Calculated properties

According to HSE06-D3(BJ)//r²SCAN+rVV10 with a ωB97M-V cluster correction, the reaction N-H* + SiH3(NiPr2) → N-SiH3* + HNiPr2 (first ligand exchange) on (101)-oriented alpha-cristobalite SiO2 with a surface concentration of 4.9 NH2/nm2 (1.63 nm² cell) (remark: not checked against measurements; the surface is metastable, as it has a lower form) has an energy change on reactant adsorption (adsorbed minus separated) of -0.69 eV, a reaction energy with reactants and products at infinite separation of -0.40 eV, a reaction energy ΔEr before product desorption, referenced to the separated reactants of -0.66 eV and a desorption energy E_des of the gaseous product of 0.26 eV.

According to r²SCAN+rVV10, the reaction NH3(g) → NH2* + H* (dissociative adsorption) at two neighbouring rebonded atoms at a step's foot (bare Si and bare Si) on otherwise hydrogen-covered silicon (001)-(2×1) surface with SB steps in the rebonded configuration (4.73 nm² cell) (remark: not checked against measurements) has an energy of adsorption before reaction, with negative values for bound states of -1.32 eV and a ΔE_rxn from the separated reactants to the product of -2.55 eV.